crystal & space group & system & theory & remark & formation energy from the elements [eV/atom] \\
\hline
Cu$_4$Pt$_5$ & I4/mmm & - & WC & doubtful: it includes the strain energy of another functional's geometry & -0.1 \\
ordered WSe$_{0.5}$Te$_{1.5}$ & Pm & ultrathin sheet, 1 layer & r2SCAN+D3(BJ) & - & -0.1 \\
wolframite-type GaTaO4 & P2/c & - & optB86b-vdW & doubtful: it includes the strain energy of another functional's geometry & -2.6 \\
Al$_4$Co$_4$Rh$_2$Ru$_2$Ti$_3$Ta & Fmm2 & - & r²SCAN & doubtful: it includes the strain energy of another functional's geometry & -0.7 \\